Q: What does AM05+U give for a neutral Al-on-V antisite in AlVO4 (Pnc2) (24-atom cell)?
A: The net spin magnetisation per cell is 2.001 μB and the max. atomic spin moment ms is 0.431 μB.

Task: estimate the DFT-HSE06 result for a neutral Ti vacancy (site 2 of 2) in ZrTi2VN4 (F222) (32-atom cell) (remark: doubtful).
Answer: net spin magnetisation per cell 1.377 μB and max. atomic spin moment ms 2.173 μB

Q: What does DFT-PBEsol give for a Mo dopant on a Ge site (Mo_Ge) in Zr3GeO8 (I-42m, #121) (1-in-4 replacement)?
A: The net spin magnetisation per cell is 2 μB.

Task: estimate the rVV10 result for a Br dopant on a S site (Br_S) (site 3 of 4) in Sn5S8Se2 (P-3m1, #164) (1-in-24 replacement) (remark: doubtful).
Answer: net spin magnetisation per cell 0.209 μB and max. atomic spin moment ms 0.019 μB

Q: What does TASK give for an Ir dopant on a Pb site (Ir_Pb) in galena (lead sulfide) (doped with 6.25% iridium) (remark: doubtful)?
A: The net spin magnetisation per cell is 1.001 μB and the max. atomic spin moment ms is 0.338 μB.

Task: estimate the TASK result for a Ga dopant on a Zr site (Ga_Zr) in Hf2Zr2VS10 (C2/m, #12) (1-in-4 replacement).
Answer: net spin magnetisation per cell 1 μB and max. atomic spin moment ms 1.314 μB

Q: What does WC give for O substituting for Cl (6-fold site) in Tl5Cl3Br2 (C2/m) (11.1% O) (remark: doubtful: the moment doesn't fit the electron count, so bands are partly filled on this k-mesh)?
A: The net spin magnetisation per cell is 0.785 μB and the max. atomic spin moment ms is 0.464 μB.

Task: estimate the DFT-PBEsol result for a neutral Sb vacancy (site 4 of 4) in a sheet of Sb4SSeTe4 (20-atom cell) (remark: doubtful).
Answer: net spin magnetisation per cell 0.322 μB and max. atomic spin moment ms 0.037 μB